Simulation summary

We ran r2SCAN+rVV10 on non-crystalline 25.9Al₂O₃–18B₂O₃–31.7SiO₂–24.5GeO₂ (mol%) (remark: a learned potential made the glass) and found that its harmonic heat capacity (100 K) is 0.262 J/(g K), its harmonic heat capacity (150 K) is 0.404 J/(g K), its harmonic heat capacity (200 K) is 0.524 J/(g K), its harmonic heat capacity (250 K) is 0.624 J/(g K), its harmonic heat capacity (300 K) is 0.708 J/(g K) and its harmonic heat capacity (400 K) is 0.833 J/(g K).